Simulation summary

Crystal, Symmetry, Case, Theory, Remark, Result
monoclinic tungsten trioxide, P2_1/c, strontium at the tungsten position, DD-RSH-CAM, -, "closest strontium–oxygen distance, charge state -2 2.27 Å; Sr off-site displacement, q = -2 0.37 Å; closest strontium–oxygen distance, charge state -4 2.25 Å; Sr off-site displacement, q = -4 0.17 Å"
rhombohedral BaTiO3, R3m, Sr on Ti's site, hybrid DFT (HSE06), -, "closest strontium–oxygen distance, charge state 0 2.29 Å; Sr off-site displacement, q = 0 0.29 Å"
ordered Hf0.5Zr0.5O2, P-1, "strontium at the hafnium position, ordered phase of the alloy", DD-RSH-CAM, this charge state isn't settled, "closest strontium–oxygen distance, charge state +2 2.30 Å; Sr off-site displacement, q = +2 0.75 Å"